When MoRu2Al (Fm-3m) is calculated with MACE-MPA-0 (machine-learned potential), the formation energy is -0.30 eV/atom.
When LiI (Pm-3m) is calculated with PET-OMAD-S (machine-learned potential), the formation energy is -1.07 eV/atom. In the lab, LiI (NaCl type, Fm-3m) shows a formation enthalpy of -64.6 kcal/mol, or -1.4 eV/atom (298 K).
When ScY2GaN4 (R-3m) is calculated with AM05 (remark: doubtful: it includes the strain energy of another functional's geometry), the formation energy is -1.56 eV/atom.
When ordered In0.5Sc0.5N (R3m) is calculated with PET-OMat-S (machine-learned potential), the formation energy is -0.81 eV/atom.
When ordered Sr0.25Ca0.75S (Pm-3m) is calculated with PET-OMAD-S (machine-learned potential), the formation energy is -2.20 eV/atom.
When VAlNAs (P3m1) is calculated with DFT-PBEsol, the formation energy is -0.30 eV/atom.
When SrCd2Sb2 (P-3m1) is calculated with AM05, the formation energy is -0.50 eV/atom.
We ran vdW-DF2 on TlYSe2 (I4/mcm) and found that its formation energy is -1.37 eV/atom.